First-principles data

Compound, System, Theory, Remark, Result
amorphous HfO2 with 6.7×10¹⁴ OH/cm², "reaction O-[C6H11]* + MoCl5 → O-MoCl4* + [C6H11]Cl at a full inhibitor layer of 3-hexyne (bound by hexyne + H* → C6H11*; 2.5 per nm²), less one molecule per cell,, 1.19 nm² periodic slab model", r2SCAN+rVV10, not checked against measurements; one patch of a glass that a learned potential made, saddle-point energy relative to the isolated reactants 0.26 eV; Ea from the adsorbed state 2.03 eV; energy change of reaction from isolated reactants to adsorbed products -1.36 eV; reaction energy between isolated reactants and isolated products -0.97 eV
amorphous TiO2 with 4.1 OH per nm², "reaction [C5H5N]H* + HfCl4 → [C5H5N]HfCl3* + HCl at a full inhibitor layer of pyridine (bound by pyridine + H* → C5H6N*; 1.4 per nm²), 1.46 nm² cell", r2SCAN+rVV10, not checked against measurements; a lower path may exist; an unconfirmed saddle; one patch of a glass that a learned potential made; the reference layer relaxed to a lower form, saddle-point energy relative to the isolated reactants -0.06 eV; Ea from the adsorbed state 1.58 eV
amorphous Al2O3 with 7.2×10¹⁴ OH/cm², "reaction O-H* + Mo(PhEt)2 → O-Mo(PhEt)(PhEt·H)* (Mo(PhEt)2 = bis(ethylbenzene)molybdenum) at a full inhibitor layer of acetic acid (bound by AcOH + OH* → C2H3O2* + H2O; 5.4 per nm²), less one molecule per cell,, 1.11 nm² periodic slab model", HSE06-D3(BJ)//r2SCAN+rVV10, "not checked against measurements; a surface atom is drawn up, over an unknown barrier; an unconfirmed saddle; one patch of a glass that a learned potential made; the reference layer relaxed to a lower form; the slab has a lower form", "saddle-point energy relative to the isolated reactants 2.34 eV; Ea from the adsorbed state 3.06 eV; increase in TS energy caused by the inhibitor, relative to the uninhibited surface, each at its best site 1.98 eV"
SiO2 in the amorphous state, "reaction Si-O + NH3 → Si-NH2 + H-O of one molecule with one Si-O bond, one site selected for a low-lying transition state and product, d(Si–O) = 1.65 Å, ∠Si–O–Si = 157°, attacked Si with 4 O neighbors, leaving O with 2 Si", r2SCAN on r2SCAN+rVV10 geometries, "barely checked against measurements; a learned potential made the glass; probably about 0.2 eV too low, to judge by coupled cluster on molecules", transition state energy ETS (referenced to the free gas and pristine glass) 0.48 eV; E_act with respect to the molecule's most favorable state next to the bond 0.53 eV
bare tungsten(110), "reaction HfCp(NMe2)3 → C11H22HfN3* + H* (by C-H scission; HfCp(NMe2)3 = (cyclopentadienyl)tris(dimethylamido)hafnium) at a full inhibitor layer of 1,3-dimethylimidazol-2-ylidene (bound by IMe → C5H7N2* + ½ H2; 3.4 per nm²), 1.48 nm² periodic slab model", optB88-vdW//r2SCAN+rVV10, not checked against measurements; an unconfirmed saddle, "saddle-point energy relative to the isolated reactants 0.96 eV; Ea from the adsorbed state 1.96 eV; increase in TS energy caused by the inhibitor, relative to the uninhibited surface, each at its best site 3.48 eV"
amorphous Si3N4 with 4.3 NH2 and 4.3 NH per nm², "reaction N-H* + MoO2Cl2 → N-MoO2Cl* + HCl at a full inhibitor layer of CF3COOH (bound by CF3COOH + NH2* → C2O2F3* + NH3; 3.4 per nm²), 1.16 nm² cell", ωB97M-V//r2SCAN+rVV10, not checked against measurements; its edge-sharing tetrahedra may be unusually reactive; one patch of a glass that a learned potential made; the slab has a lower form, saddle-point energy relative to the isolated reactants 0.60 eV; Ea from the adsorbed state 1.42 eV; energy change of reaction from isolated reactants to adsorbed products 0.27 eV; reaction energy between isolated reactants and isolated products 0.09 eV
bare Ru(0001), "reaction Hf(OtBu)4 → Hf(OtBu)3* + OtBu* (Hf(OtBu)4 = tetrakis(tert-butoxo)hafnium) at a full inhibitor layer of trimethoxy(propyl)silane (bound by Si(nPr)(OMe)3 → SiC6H15O3* + ½ H2; 1.9 per nm²), less one molecule per cell,, 1.57 nm² cell", r2SCAN+rVV10, not checked against measurements, "saddle-point energy relative to the isolated reactants 0.75 eV; Ea from the adsorbed state 2.01 eV; increase in TS energy caused by the inhibitor, relative to the uninhibited surface, each at its best site 3.19 eV; energy change of reaction from isolated reactants to adsorbed products -0.29 eV"
bare TiN(100) surface, "reaction Ru(EtCp)(dmpd) → Ru(EtCp)* + dmpd* (Ru(EtCp)(dmpd) = (2,4-dimethylpentadienyl)(ethylcyclopentadienyl)ruthenium) at a full inhibitor layer of ethanol (bound by EtOH → C2H5O* + ½ H2; 6.7 per nm²), less one molecule per cell,, 1.78 nm² periodic slab model", r2SCAN+rVV10, "not checked against measurements; from a constrained structure, not a true saddle", "saddle-point energy relative to the isolated reactants 5.41 eV; Ea from the adsorbed state 6.13 eV; increase in TS energy caused by the inhibitor, relative to the uninhibited surface, each at its best site 5.33 eV"
"Cu2O(100) with a bridging OH density of 5.6 nm⁻², as a model of the native oxide on Cu", "reaction O-H* + RuO4 → O-RuO3(OH)*, 1.43 nm² periodic slab model", HSE06-D3(BJ)//r2SCAN+rVV10, r2SCAN+rVV10 missed its lab check on barriers; a lower path may exist; a structure isn't fully relaxed; the path was followed in a higher electronic state, saddle-point energy relative to the isolated reactants -0.69 eV
"hydrogenated amorphous silicon carbide (a-SiC:H, 42 at.% H, Si40C44H60 cell)", "reaction Si-Si + H2 → Si-H + H-Si of one molecule with one Si-Si bond, at one 2.29 Å bond picked for a low transition state, with the attacked Si bonded to 2 C and 2 Si, and the leaving Si to 1 H, 2 C and 1 Si at angles of 94°, 107° and 116° to the bond", r2SCAN on r2SCAN+rVV10 geometries, "barely checked against measurements; the glass is a bond-switching model; other bonds change too; probably about 0.2 eV too low, to judge by coupled cluster on molecules", transition state energy ETS (referenced to the free gas and pristine glass) 1.65 eV; E_act with respect to the molecule's most favorable state next to the bond 1.43 eV
"BPSG (Si28B6P4O75 model, Si:B:P = 14:3:2)", "reaction Si-O + NH3 → Si-NH2 + H-O of one molecule with one Si-O bond, for cleavage of one 1.65 Å bond chosen for its low final-state energy, with attack on Si bound to 4 O and the leaving-group O joining 1 P and 1 Si at 137°", rev-vdW-DF2 on r2SCAN+rVV10 geometries, "barely checked against measurements; the glass is a bond-switching model; probably about 0.2 eV too low, to judge by coupled cluster on molecules", transition state energy ETS (referenced to the free gas and pristine glass) 0.75 eV; E_act with respect to the molecule's most favorable state next to the bond 0.92 eV
bare molybdenum(110), "reaction [C4H9S]* + Ru(EtCp)2 → EtCp* + [C4H9S]Ru(EtCp) (Ru(EtCp)2 = bis(ethylcyclopentadienyl)ruthenium) at a full inhibitor layer of butanethiol (bound by BuSH → C4H9S* + ½ H2; 5.9 per nm²), 1.54 nm² periodic slab model", rev-vdW-DF2//r2SCAN+rVV10, "not checked against measurements; a structure isn't fully relaxed; an inhibitor lifts off the surface, over an unknown barrier; from a constrained structure, not a true saddle", saddle-point energy relative to the isolated reactants 8.79 eV; Ea from the adsorbed state 9.23 eV
CaMgSi2O6 in the amorphous state, "reaction Si-O + H2O → Si-OH + H-O of one molecule with one Si-O bond, for one 1.61 Å Si–O bond chosen for a low-energy transition state, attacked Si bonded to 4 O, leaving O bonded to 1 Si and 3 Ca at 94°, 105° and 136° to that bond", r2SCAN+rVV10, "barely checked against measurements; a learned potential made the glass; other bonds change too; probably about 0.2 eV too low, to judge by coupled cluster on molecules; the search is unsure in glasses with a metal; the highest of 2 saddles; the attacked bond doesn't fully break", transition state energy ETS (referenced to the free gas and pristine glass) 0.16 eV
hydrogenated amorphous silicon carbonitride (SiCN:H) with 39% H (modelled as Si36N22C28H54), "reaction Si-CH3 + H2 → Si-H + CH4 of one molecule with one Si-CH3 bond, mean over 3 typical bonds", r2SCAN on r2SCAN+rVV10 geometries, "barely checked against measurements; the glass is a bond-switching model; probably about 0.2 eV too low, to judge by coupled cluster on molecules", transition state energy ETS (referenced to the free gas and pristine glass) 2.90 eV; E_act with respect to the molecule's most favorable state next to the bond 2.93 eV
silicon-rich amorphous SiN:H containing 13 at.% hydrogen (modeled as Si52N56H16), "reaction Si-H + H2O → Si-OH + H2 of one molecule with one Si-H bond, one representative 1.48 Å bond, attacked Si coordinated by 1 H and 3 N, leaving H by 1 Si", r2SCAN+rVV10, "barely checked against measurements; the glass is a bond-switching model; probably about 0.2 eV too low, to judge by coupled cluster on molecules", transition state energy ETS (referenced to the free gas and pristine glass) 1.24 eV; E_act with respect to the molecule's most favorable state next to the bond 1.82 eV
Ta2O5 in the amorphous state, "reaction Ta-O + H2 → Ta-H + H-O of one molecule with one Ta-O bond, minimum encountered when sampling such bonds", PBE0-D3(BJ) on r2SCAN+rVV10 geometries, "barely checked against measurements; a learned potential made the glass; probably about 0.2 eV too low, to judge by coupled cluster on molecules; the search is unsure in glasses with a metal; reducing the cations instead may be far more favourable; the attacked bond doesn't fully break", transition state energy ETS (referenced to the free gas and pristine glass) 0.65 eV
"a-SiO2 (1 OH per 6 Si, Si36O75H6 supercell)", "reaction Si-OH + H2 → Si-H + H2O of one molecule with one Si-OH bond, minimum encountered when sampling such bonds", PBE0-D3(BJ) on r2SCAN+rVV10 geometries, "barely checked against measurements; the glass is a bond-switching model; probably about 0.2 eV too low, to judge by coupled cluster on molecules", transition state energy ETS (referenced to the free gas and pristine glass) 2.14 eV
bare C54-TiSi2(001) slab, "reaction Ru(dmpd)2 → C14H21Ru* + H* (by C-H scission; Ru(dmpd)2 = bis(2,4-dimethylpentadienyl)ruthenium), 1.57 nm² periodic slab model", rev-vdW-DF2//r2SCAN+rVV10, r2SCAN+rVV10 missed its lab check on barriers; a higher saddle may lie on the way; other bonds change too; the slab has a lower form, saddle-point energy relative to the isolated reactants -2.35 eV
bare copper(111), "reaction Ru(dmbd)(CO)3 → Ru(CO)3* + dmbd* (Ru(dmbd)(CO)3 = tricarbonyl(2,3-dimethylbutadiene)ruthenium) at a full inhibitor layer of pyridine (bound by pyridine → C5H4N* + ½ H2; 4.7 per nm²), 1.48 nm² periodic slab model", r2SCAN+rVV10, "not checked against measurements; a surface atom is drawn up, over an unknown barrier; from a constrained structure, not a true saddle", saddle-point energy relative to the isolated reactants 3.18 eV; Ea from the adsorbed state 3.70 eV
hydroxylated m-ZrO2(-111) surface (4.5 bridging OH/nm²), "reaction [C6H5N]H* + Ru(EtCp)2 → [C6H5N]Ru(EtCp)* + EtCpH (Ru(EtCp)2 = bis(ethylcyclopentadienyl)ruthenium) at a full inhibitor layer of aniline (bound by aniline + OH* → C6H6N* + H2O; 2.3 per nm²), less one molecule per cell,, 1.33 nm² periodic slab model", optB88-vdW//r2SCAN+rVV10, not checked against measurements, saddle-point energy relative to the isolated reactants 1.42 eV; Ea from the adsorbed state 2.89 eV; energy change of reaction from isolated reactants to adsorbed products 0.84 eV; reaction energy between isolated reactants and isolated products 0.68 eV
porous OSG (SiCOH) network of composition Si27C18O45H54 with three Si atoms for every two methyl groups, "reaction Si-O + HF → Si-F + H-O of one molecule with one Si-O bond, mean value for 3 representative bonds", PBE0-D3(BJ) on r2SCAN+rVV10 geometries, "barely checked against measurements; the glass is a bond-switching model; probably about 0.2 eV too low, to judge by coupled cluster on molecules", transition state energy ETS (referenced to the free gas and pristine glass) 1.04 eV; E_act with respect to the molecule's most favorable state next to the bond 1.45 eV
Al2SiO5 in the amorphous state, "reaction Si-O + NH3 → Si-NH2 + H-O of one molecule with one Si-O bond, one representative site: d(Si–O) = 1.66 Å, attacked Si neighbors 4 O, leaving O neighbors 1 Si + 2 Al, ∠Si–O–X = 106°, 116° from this bond", r2SCAN on r2SCAN+rVV10 geometries, "barely checked against measurements; a learned potential made the glass; other bonds change too; probably about 0.2 eV too low, to judge by coupled cluster on molecules; the search is unsure in glasses with a metal; the attacked bond doesn't fully break", transition state energy ETS (referenced to the free gas and pristine glass) 2.33 eV
adsorbate-free Si(001)-2×1 with one As atom on the nearest crystallographically similar top site not bonded to the site, "reaction AsH3(g) → AsH2* + H* (dissociative adsorption) at the two atoms of one dimer (bare Si and bare Si), 2.36 nm² simulation cell", HSE06-D3(BJ)//r2SCAN+rVV10, r2SCAN+rVV10 missed its lab check on barriers; a lower path may exist, energy of the transition state above the separated reactants -0.51 eV; activation energy of the reverse reaction 2.14 eV
Si30B8O72 glass (a borosilicate with cation ratio B:Si = 4:15), "reaction Si-O + HF → Si-F + H-O of one molecule with one Si-O bond, one typical bond, r = 1.63 Å, θ(Si–O–Si) = 124°, nearest neighbors of attacked Si: 4 O, of leaving O: 2 Si", rev-vdW-DF2 on r2SCAN+rVV10 geometries, "barely checked against measurements; the glass is a bond-switching model; probably about 0.2 eV too low, to judge by coupled cluster on molecules; the highest of 2 saddles", transition state energy ETS (referenced to the free gas and pristine glass) 0.93 eV; E_act with respect to the molecule's most favorable state next to the bond 1.31 eV